{"compound": "CsCl-type LiMg", "system": "under an applied pressure of 1.5 GPa", "method": "DFT-r2SCAN", "calculated band gap [eV]": 0.00}
{"compound": "V₄CN₃", "space_group": "Cmmm, orthorhombic", "method": "DFT (LDA)", "calculated band gap [eV]": 0.00}